| crystal | system | functional | remark | result |
|---|---|---|---|---|
| the reaction Rh(CH3NC(CH2)NCH3)* → Rh* + CH3NC(CH2)NCH3* on Si-terminated MnP-type RhSi(011) (axes b < a < c) | - | rev-vdW-DF2 | this method puts whole depositions too far uphill | surface reaction energy ΔE, each adsorbate in its own cell 0.74 eV |
| step from cyclo[C(CHC)CCHCHCH]* and O* (initial state) to cyclo[C(CHC)CCCHCH]* and OH* (final state) on the Rh(211) facet | - | harmonic transition-state theory on optB88-vdW//rev-vdW-DF2 | the same calculation in rev-vdW-DF2 missed its lab check on barriers | log10(kf/s⁻¹) at 200 °C, per site at unit coverages -2.8; log10(kf/s⁻¹) at 300 °C, per site at unit coverages 0.0; log10(kf/s⁻¹) at 400 °C, per site at unit coverages 1.9; log10(k_rev/s⁻¹) at 300 °C, per site at unit coverages -0.2 |
| amorphous TiO2 with 4.1 OH per nm² | reaction [C2H5O]* + HfCl4 → Cl* + [C2H5O]HfCl3 at a full inhibitor layer of ethanol (bound by EtOH + OH* → C2H5O* + H2O; 4.1 per nm²), less one molecule per cell,, 1.46 nm² cell | optB88-vdW//r²SCAN+rVV10 | not checked against measurements; one patch of a glass that a learned potential made | reaction energy from the separated reactants to the separated products -0.06 eV |
| magnesium–copper neutral-atom pair in isolation | lowest-energy state found, with respect to the isolated atoms | scalar-relativistic PBE0 | not checked against measurements | pair interaction energy at an interatomic distance of 1 Å 53.72 eV; pair interaction energy at an interatomic distance of 1.1 Å 33.59 eV; pair interaction energy at an interatomic distance of 1.2 Å 21.50 eV; pair interaction energy at an interatomic distance of 1.3 Å 14.03 eV; pair interaction energy at an interatomic distance of 1.4 Å 9.218 eV; pair interaction energy at an interatomic distance of 1.5 Å 6.004 eV |